Calculated properties

| compound | symmetry | functional | E_f [eV/atom] |
|---|---|---|---|
| Sr4IrBi | C2/c | r2SCAN | -0.54 |